Calculations on Fe at the Σ5 symmetric tilt grain boundary with [001] tilt axis and (310) GB plane in bcc Mo (one solute per 0.78 nm² of boundary area) with r²SCAN (remark: this method missed its lab check) yield a segregation energy from a substitutional site in bulk Mo (negative if bound) (most stable site) of -0.26 eV.